Simulation summary

When a Cu atom occupying an In lattice site in Pd3In (space group Pm-3m) (12.5% Cu doping) is calculated with BEEF-vdW, the DOS within ~0.4 eV of EF is 0.848 states/eV per atom.

When Nb5V (space group C2/m) is calculated with HSE12s, the calculated E_gap is 0.00 eV.